First-principles data

Mo (Im-3m), brittle cleavage parallel to the (210) crystallographic plane, stepped fracture surface, lateral cell size 3.15 Å by 14.09 Å
functional: PBEsol on rescaled r²SCAN geometries
remark: not checked against measurements; may be of another magnetic state
Griffith work of fracture after relaxation (both fracture surfaces together, lowest-energy structure identified by r2SCAN): 6.89 J/m2